Simulation summary

According to rSCAN, neutral boron on the phosphorus site (B_P) (site 1 of 2) in AlAs₂B₂P (space group P3m1, trigonal) (48-site supercell, all Δμ = 0 relative to the elemental phases) (remark: doubtful: it includes the strain energy of another functional's geometry) has a formation energy of 2.52 eV.
At the PET-OMAD-S (machine-learned potential) level, Zn2PBr (space group R3m) (remark: doubtful: it includes the strain energy of another functional's geometry) shows a formation energy of -0.40 eV per atom.
According to LDA, chalcopyrite GeP₂Zn (space group I-42d, tetragonal) (remark: doubtful: it includes the strain energy of another functional's geometry) has a formation energy of -0.14 eV per atom. As measured, it has a formation enthalpy of -96.7 kJ/mol.
At the rev-vdW-DF2 level, In substituting for Mo (next to 6 Te) in Mo2STe3 (space group P-3m1) (1 in 12) (remark: doubtful) shows a substitution energy of 3.20 eV.
At the GGA-PBEsol level, Mo substituting for Ta (site 1 of 2) in TiTa4VC4 (space group C2/m) (12.5% Mo) shows a density of states within about 0.4 eV of the Fermi level of 0.343 states/eV per atom.
At the r²SCAN level, a neutral Te-on-S antisite in Cd2STe (space group R3m) (28-atom cell, from the pure elements) (remark: doubtful: it includes the strain energy of another functional's geometry) shows a formation energy of 0.53 eV.
At the GGA-PBEsol level, Mn2IrAu (space group P4/mmm) (remark: not the ground state; doubtful) shows a formation energy of 0.07 eV per atom.
According to rev-vdW-DF2, a neutral antimony vacancy (V_Sb) (site 1 of 2) in GeHgSb₂Te₅ (space group P3m1, trigonal) (36-atom simulation cell) has a mean outward shift of the defect site's first shell of neighbours of -0.127 Å and a largest shift of a host atom of 0.503 Å.
According to LDA, the (001) surface of FeCo2Pd2 (space group C2/m) (10.4 Å film) (remark: doubtful: it includes the strain energy of another functional's geometry) has a surface energy of 2.64 J/m².
According to PW91+SOC, AgAl (space group P3m1, trigonal) has a density of states within about 0.4 eV of the Fermi level of 0.312 states/eV per atom.
At the WC level, a sheet of Sc3Sb2AsSe3Te6 (remark: doubtful) shows an ionization energy of 5.84 eV.
According to MACE-MPA-0 (machine-learned potential), Ga3P2N (space group Cmc21) has a transverse speed of sound in a polycrystal of 2.935 km/s and an elastic Debye temperature of 375.1 K.